DFT results

rev-vdW-DF2 run on SnS in P2₁/m, (001)-plane biaxial strain: -2% finished: strain energy = 6.143 meV atom⁻¹, average of the two in-plane principal stresses (tension taken as positive) = -2.054 GPa